Simulation summary

Task: estimate the rev-vdW-DF2 result for Al(CH3CH(CH2)CH3)(acac) adsorbed on Al/Rh-terminated RhAl(110) (acac: acetylacetonate).
Answer: Bader net charge Q_ads -0.52 e, adsorbate-induced work function change, one adsorbate per 1.77 nm² -0.48 eV and maximum harmonic vibrational wavenumber of the adsorbate 3035 cm⁻¹

Q: What does r2SCAN+rVV10 give for SiHMe(OEt)2 adsorbed on α-cristobalite SiO2(101) with 4.9 single silanols per nm² (adsorbed without dissociation, 0.61/nm²)?
A: The sum of the net atomic Bader charges over the adsorbate is 0.06 e and the vacuum energy level shift on adsorption is -0.58 eV.

Task: estimate the rev-vdW-DF2 result for the CH3C(C)C(CH2)CH2/Ru(10-15) adsorption system.
Answer: Bader net charge Q_ads -0.82 e, adsorbate-induced work function change, one adsorbate per 1.35 nm² -0.40 eV and maximum harmonic vibrational wavenumber of the adsorbate 3096 cm⁻¹

Q: What does rev-vdW-DF2 give for the CCHCO/Ir(111) adsorption system?
A: The Bader net charge Q_ads is -0.49 e, the adsorbate-induced work function change, one adsorbate per 1.03 nm² is 0.05 eV and the maximum harmonic vibrational wavenumber of the adsorbate is 3049 cm⁻¹.

Task: estimate the rev-vdW-DF2 result for atomic Al adsorbed on Al/Sc-terminated Al3Sc(111) precovered with 13.8 Al per nm² (supercell area of 1.16 nm²).
Answer: Bader net charge Q_ads 0.22 e, adsorption-induced work function change 0.03 eV and maximum harmonic vibrational wavenumber of the adsorbate 214 cm⁻¹

Q: What does rev-vdW-DF2 give for SiH3SiH2 adsorbed on the Si-terminated TiSi(210) surface (b < c < a)?
A: The Bader net charge Q_ads is -0.74 e, the adsorbate-induced work function change, one adsorbate per 0.97 nm² is 0.10 eV and the maximum harmonic vibrational wavenumber of the adsorbate is 2111 cm⁻¹.

Q: What does r2SCAN+rVV10 give for H2S on alpha-Al2O3(0001) bearing 5.1 singly coordinated OH and 5.1 bridging OH per nm² (adsorbed without dissociation, 0.73/nm²)?
A: The sum of the net atomic Bader charges over the adsorbate is 0.03 e and the vacuum energy level shift on adsorption is -0.19 eV.

Q: What does r2SCAN+rVV10 give for butanal adsorbed on amorphous Si3N4 with 4.3 NH2 and 4.3 NH per nm² (adsorbed without dissociation, 0.86/nm²) (remark: one small patch, and a learned potential made the glass; the surface is metastable, as it has a lower form; at best metastable, as a reacted form is lower in r2SCAN+rVV10)?
A: The sum of the net atomic Bader charges over the adsorbate is -0.48 e and the vacuum energy level shift on adsorption is -0.06 eV.